According to HSE06, Mg3Zn4O7 (R3m, No. 160) (+3% isotropic strain within the (0001) plane) has a calculated band gap of 2.92 eV.

At the AM05 level, NiCuGe (Amm2) shows a density of states within about 0.2 eV of the Fermi level of 0.528 states/eV per atom.